Calculated properties

Q: What does optB86b-vdW give for orthorhombic TlIn4O6HCl4 (Cmc21, orthorhombic)?
A: The theoretical density is 5.22 g/cm3 and the energy above the convex hull of competing phases is 37 meV/atom.

Q: What does r²SCAN give for orthorhombic WSc4Lu2N8 (Imm2, orthorhombic)?
A: The theoretical density is 7.35 g/cm3, the energy above the convex hull of competing phases is 83 meV/atom and the cohesive energy per atom is 6.49 eV atom⁻¹.

Q: What does r2SCAN+rVV10 give for MoS3 (Ama2)?
A: The theoretical density is 2.86 g/cm3, the energy above the convex hull of competing phases is 492 meV/atom and the cohesive energy per atom is 4.06 eV atom⁻¹.

Task: estimate the r²SCAN result for orthorhombic gadolinium zirconate (Amm2, orthorhombic).
Answer: theoretical density 6.93 g/cm3, energy above the convex hull of competing phases 22 meV/atom and cohesive energy per atom 7.32 eV atom⁻¹

Task: estimate the r²SCAN result for rhombohedral Sn4Pt6Pd2Sc3 (R-3m, rhombohedral).
Answer: theoretical density 12.13 g/cm3, energy above the convex hull of competing phases 146 meV/atom, cohesive energy per atom 5.25 eV atom⁻¹ and density of states at the Fermi level 0.47 per eV per atom

Task: estimate the r²SCAN result for orthorhombic Au21Ag12Pt2Pd (Pmmm, orthorhombic).
Answer: theoretical density 15.92 g/cm3, energy above the convex hull of competing phases 6 meV/atom, cohesive energy per atom 3.45 eV atom⁻¹ and density of states at the Fermi level 0.24 per eV per atom

Q: What does r²SCAN give for cubic AgCsTe (P213, cubic)?
A: The theoretical density is 5.36 g/cm3 and the cohesive energy per atom is 2.70 eV atom⁻¹.

Q: What does r2SCAN+rVV10 give for CuAsS2 (R-3)?
A: The theoretical density is 4.18 g/cm3, the energy above the convex hull of competing phases is 109 meV/atom and the cohesive energy per atom is 3.50 eV atom⁻¹.

Q: What does r²SCAN give for tetragonal Sc2Zn2Sr3As2O5 (I4/mmm, tetragonal)?
A: The theoretical density is 5.13 g/cm3, the energy above the convex hull of competing phases is -13 meV/atom and the cohesive energy per atom is 5.14 eV atom⁻¹.

Task: estimate the r²SCAN result for Na2MoO4 (Fd-3m).
Answer: theoretical density 3.67 g/cm3, energy above the convex hull of competing phases -103 meV/atom and cohesive energy per atom 4.97 eV atom⁻¹
Experimentally, it has a density of 3.5 g/cm³.

Q: What does r2SCAN+rVV10 give for rhombohedral Ga2Cu2La4Si2BrF (R3m, rhombohedral)?
A: The theoretical density is 5.92 g/cm3, the energy above the convex hull of competing phases is 31 meV/atom and the density of states at the Fermi level is 0.48 per eV per atom.

Task: estimate the r²SCAN result for Ni4GeP (Pnma).
Answer: theoretical density 8.22 g/cm3, energy above the convex hull of competing phases 20 meV/atom, cohesive energy per atom 4.71 eV atom⁻¹ and density of states at the Fermi level 0.40 per eV per atom